Pca2_1 Hf0.5Zr0.5O2 (101) slab in vacuum (8 cation layers), polar c axis, alternating Hf and Zr planes, relaxed in-plane lattice parameters, as-cut areas used, clean surfaces labeled by the as-cut polarization by r2SCAN+rVV10 (remark: not checked against measurements; the film left that phase as it relaxed, and what it became depends on the search) => average Bader charge on the cations of cation plane 7, counting from the surface with positive polarization charge 2.66 e, average Bader charge on the cations of cation plane 8, counting from the surface with positive polarization charge 2.58 e